Calculated properties

Compound  Theory  Remark  Result
In0.875Ga0.125As/AlAs0.5Sb0.5 on GaSb(001)  HSE06 + SOC  -  barrier height for electrons going from In0.875Ga0.125As to AlAs0.5Sb0.5 1.07 eV; barrier height for holes going from In0.875Ga0.125As to AlAs0.5Sb0.5 0.0340 eV; theoretical band gap E_g of In0.875Ga0.125As 0.218 eV; theoretical band gap E_g of AlAs0.5Sb0.5 1.32 eV
Zn0.375Cd0.625Se/Zn0.25Cd0.1875Mg0.5625Se on InP(001)  HSE06 + SOC  -  barrier height for electrons going from Zn0.375Cd0.625Se to Zn0.25Cd0.1875Mg0.5625Se 0.618 eV; barrier height for holes going from Zn0.375Cd0.625Se to Zn0.25Cd0.1875Mg0.5625Se 0.462 eV; theoretical band gap E_g of Zn0.375Cd0.625Se 1.62 eV; theoretical band gap E_g of Zn0.25Cd0.1875Mg0.5625Se 2.70 eV
junction between In0.1875Ga0.8125As0.6875Sb0.3125 and GaAs0.75Sb0.25 grown on InP(001)  HSE06 + SOC  -  barrier height for electrons going from In0.1875Ga0.8125As0.6875Sb0.3125 to GaAs0.75Sb0.25 0.0457 eV; barrier height for holes going from In0.1875Ga0.8125As0.6875Sb0.3125 to GaAs0.75Sb0.25 -0.0145 eV; theoretical band gap E_g of In0.1875Ga0.8125As0.6875Sb0.3125 0.569 eV; theoretical band gap E_g of GaAs0.75Sb0.25 0.600 eV
junction between In0.4375Ga0.5625As0.9375Sb0.0625 and AlAs0.5625Sb0.4375 grown on InP(001)  HSE06 + SOC  -  barrier height for electrons going from In0.4375Ga0.5625As0.9375Sb0.0625 to AlAs0.5625Sb0.4375 0.831 eV; barrier height for holes going from In0.4375Ga0.5625As0.9375Sb0.0625 to AlAs0.5625Sb0.4375 0.182 eV; theoretical band gap E_g of In0.4375Ga0.5625As0.9375Sb0.0625 0.539 eV; theoretical band gap E_g of AlAs0.5625Sb0.4375 1.55 eV
junction between In0.625Al0.1875Ga0.1875As and In0.5Al0.5As0.75P0.25 grown on InP(001)  HSE06 + SOC  -  barrier height for electrons going from In0.625Al0.1875Ga0.1875As to In0.5Al0.5As0.75P0.25 0.490 eV; barrier height for holes going from In0.625Al0.1875Ga0.1875As to In0.5Al0.5As0.75P0.25 0.242 eV; theoretical band gap E_g of In0.625Al0.1875Ga0.1875As 0.856 eV; theoretical band gap E_g of In0.5Al0.5As0.75P0.25 1.59 eV
junction between PbTiO3 and K0.5Na0.5SbO3 grown on Ba0.5Pb0.5TiO3(001)  a dielectric-dependent hybrid + SOC  this method failed a lab check: barrier for electrons  barrier height for electrons going from PbTiO3 to K0.5Na0.5SbO3 -1.93 eV
junction between Hg0.6875Zn0.3125Te and MgSe grown on Zn0.875Cd0.125Te(001)  HSE06 + SOC  -  barrier height for electrons going from Hg0.6875Zn0.3125Te to MgSe 1.18 eV; barrier height for holes going from Hg0.6875Zn0.3125Te to MgSe 1.90 eV; theoretical band gap E_g of Hg0.6875Zn0.3125Te 0.242 eV; theoretical band gap E_g of MgSe 3.33 eV
Sr0.5Pb0.5TiO3/NaSbO3 on LSAT(001)  a dielectric-dependent hybrid + SOC  this method failed a lab check: barrier for electrons  barrier height for electrons going from Sr0.5Pb0.5TiO3 to NaSbO3 -1.03 eV